Computed values

[HISS] wurtzite GaN (space group P63mc, No. 186), tin–manganese defect pair (Sn_{Ga}–Mn_{Ga}), net spin moment: 3 μB for charge +2, 4 μB for charge +1 (remark: the pair isn't bound at some charges; such values missed their lab check): Franck–Condon relaxation energy in charge state +2 after a vertical transition from charge state +1 = 0.59 eV, S_HR in charge state +2, from the geometry of charge state +1 = 11, effective phonon energy ħΩ in charge state +2, along the +2/+1 configuration coordinate = 45 meV, Franck–Condon relaxation energy in charge state +1 after a vertical transition from charge state +2 = 0.75 eV, S_HR in charge state +1, from the geometry of charge state +2 = 14, effective phonon energy ħΩ in charge state +1, along the +2/+1 configuration coordinate = 49 meV
[r2SCAN meta-GGA] 4H-SiC, scandium–arsenic defect pair (Sc_{Si}–As_{Si}), first defect on the hexagonal (h) and second on the cubic (k) Si site, net magnetic moment 1 μB when the charge is +1 and 0 μB when it is 0 (remark: one charge would lose its carrier to a band; such values missed their lab check): Franck–Condon relaxation energy in charge state +1 after a vertical transition from charge state 0 = 0.18 eV, S_HR in charge state +1, from the geometry of charge state 0 = 3.3, effective phonon energy ħΩ in charge state +1, along the +1/0 configuration coordinate = 37 meV, Franck–Condon relaxation energy in charge state 0 after a vertical transition from charge state +1 = 0.33 eV, S_HR in charge state 0, from the geometry of charge state +1 = 5.9, effective phonon energy ħΩ in charge state 0, along the +1/0 configuration coordinate = 47 meV
[DD-r2SCAN] m-ZrO2, zinc-for-zirconium substitution (Zn_{Zr}), net spin moment: 2 μB for charge +2, 1 μB for charge +1 (remark: the same atoms are lower as another defect; one charge is never the lowest (negative U); from an extrapolated curve; such values missed their lab check): Franck–Condon relaxation energy in charge state +2 after a vertical transition from charge state +1 = 1.34 eV, S_HR in charge state +2, from the geometry of charge state +1 = 42
[HISS] quartz (SiO2) (space group P3221, No. 154), vacancy–zirconium defect pair (V_{O}–Zr_{Si}), spin magnetic moments of 0 and 1 μB in charge states +2 and +1, respectively, metastable in charge state +1 (remark: it has rearranged away from the named sites; one charge is never the lowest (negative U); an unsure charge correction; such values missed their lab check): Franck–Condon relaxation energy in charge state +2 after a vertical transition from charge state +1 = 1.34 eV, Franck–Condon relaxation energy in charge state +1 after a vertical transition from charge state +2 = 1.98 eV
[HSE06 hybrid DFT] α-Al2O3, technetium-for-aluminum substitution (Tc_{Al}), net spin moment: 3 μB for charge +1, 2 μB for charge 0 (remark: such values missed their lab check): Franck–Condon relaxation energy in charge state +1 after a vertical transition from charge state 0 = 1.06 eV, S_HR in charge state +1, from the geometry of charge state 0 = 12, effective phonon energy ħΩ in charge state +1, along the +1/0 configuration coordinate = 82 meV, Franck–Condon relaxation energy in charge state 0 after a vertical transition from charge state +1 = 1.06 eV, S_HR in charge state 0, from the geometry of charge state +1 = 12, effective phonon energy ħΩ in charge state 0, along the +1/0 configuration coordinate = 81 meV
[DD-r2SCAN] rutile TiO2, titanium-site vacancy (V_{Ti}), net spin moment: 2 μB for charge 0, 1 μB for charge -1 (remark: one charge is never the lowest (negative U); depends on the cell's size; such values missed their lab check): Franck–Condon relaxation energy in charge state -1 after a vertical transition from charge state 0 = 1.64 eV
[DD-r2SCAN] Si-I, platinum interstitial (Pt_{i}), net spin moment: 1 μB for charge +1, 0 μB for charge 0 (remark: from an extrapolated curve; such values missed their lab check): Franck–Condon relaxation energy in charge state +1 after a vertical transition from charge state 0 = 0.08 eV, S_HR in charge state +1, from the geometry of charge state 0 = 3.1
[HISS] beta-Si3N4, carbon-for-silicon substitution (C_{Si}), net spin moment: 1 μB for charge -1, 0 μB for charge -2 (remark: one charge is never the lowest (negative U); such values missed their lab check): Franck–Condon relaxation energy in charge state -1 after a vertical transition from charge state -2 = 2.16 eV, S_HR in charge state -1, from the geometry of charge state -2 = 37, effective phonon energy ħΩ in charge state -1, along the -1/-2 configuration coordinate = 55 meV, Franck–Condon relaxation energy in charge state -2 after a vertical transition from charge state -1 = 1.76 eV, S_HR in charge state -2, from the geometry of charge state -1 = 21, effective phonon energy ħΩ in charge state -2, along the -1/-2 configuration coordinate = 81 meV
[DD-r2SCAN] argutite (GeO2), aluminum-for-germanium substitution (Al_{Ge}), net spin moment: 1 μB for charge 0, 0 μB for charge -1 (remark: from an extrapolated curve; such values missed their lab check): Franck–Condon relaxation energy in charge state 0 after a vertical transition from charge state -1 = 1.33 eV, S_HR in charge state 0, from the geometry of charge state -1 = 29
[HSE06 hybrid DFT] HfO2 (space group Pca21), C on O's site, on the O site with 4 Hf neighbours at a mean 2.18 Å, net spin 0 μB at charge +6 and 1 μB at charge +5, in a metastable form at charge +5 (remark: it has rearranged away from the named sites; one charge is never the lowest (negative U); an unsure charge correction; a lower structure may be missing; such values missed their lab check): Franck–Condon relaxation energy in charge state +6 after a vertical transition from charge state +5 = 1.23 eV, S_HR in charge state +6, from the geometry of charge state +5 = 35, effective phonon energy ħΩ in charge state +6, along the +6/+5 configuration coordinate = 30 meV, Franck–Condon relaxation energy in charge state +5 after a vertical transition from charge state +6 = 1.06 eV, S_HR in charge state +5, from the geometry of charge state +6 = 30, effective phonon energy ħΩ in charge state +5, along the +6/+5 configuration coordinate = 29 meV
[DD-r2SCAN] InGaZnO4 (indium gallium zinc oxide) (space group P2/m, No. 10), vacancy–tin defect pair (V_{Ga}–Sn_{Ga}), ordered cation arrangement, net magnetization 1 μB (q = -1), 0 μB (q = -2) (remark: one charge is never the lowest (negative U); such values missed their lab check): Franck–Condon relaxation energy in charge state -1 after a vertical transition from charge state -2 = 1.03 eV, S_HR in charge state -1, from the geometry of charge state -2 = 36, effective phonon energy ħΩ in charge state -1, along the -1/-2 configuration coordinate = 24 meV, Franck–Condon relaxation energy in charge state -2 after a vertical transition from charge state -1 = 1.35 eV, S_HR in charge state -2, from the geometry of charge state -1 = 40, effective phonon energy ħΩ in charge state -2, along the -1/-2 configuration coordinate = 30 meV
[HSE06 hybrid DFT] alpha-Ge, substitutional tantalum impurity (Ta_{Ge}) (remark: an unsure finite-size correction; unreliable, as a larger cell changes the relaxation energy greatly; this method missed its lab check on levels): reorganisation energy λ for electron capture by a centre of charge 0 = 0.09 eV, mean phonon energy E_ph for capture of an electron by the 0 charge state = 22 meV
[HSE06 hybrid DFT] HfZrO4 (hafnium zirconium oxide) (space group Pc, No. 7), hydrogen–tantalum defect pair (H_{i}–Ta_{Hf}), spin magnetic moments of 1 and 0 μB in charge states -1 and -2, respectively, metastable in charge state -1 (remark: a lower electronic state was found; such values missed their lab check): Franck–Condon relaxation energy in charge state -1 after a vertical transition from charge state -2 = 1.18 eV, S_HR in charge state -1, from the geometry of charge state -2 = 49, effective phonon energy ħΩ in charge state -1, along the -1/-2 configuration coordinate = 20 meV, Franck–Condon relaxation energy in charge state -2 after a vertical transition from charge state -1 = 1.15 eV, S_HR in charge state -2, from the geometry of charge state -1 = 40, effective phonon energy ħΩ in charge state -2, along the -1/-2 configuration coordinate = 24 meV
[DD-r2SCAN] zinc-blende GaAs (space group F-43m), Ir on Ga's site, net spin 1 μB at charge +1 and 2 μB at charge 0 (remark: the spin is unsure; such values missed their lab check): Franck–Condon relaxation energy in charge state +1 after a vertical transition from charge state 0 = 0.13 eV, S_HR in charge state +1, from the geometry of charge state 0 = 9.0, effective phonon energy ħΩ in charge state +1, along the +1/0 configuration coordinate = 13 meV, Franck–Condon relaxation energy in charge state 0 after a vertical transition from charge state +1 = 0.13 eV, S_HR in charge state 0, from the geometry of charge state +1 = 9.1, effective phonon energy ħΩ in charge state 0, along the +1/0 configuration coordinate = 14 meV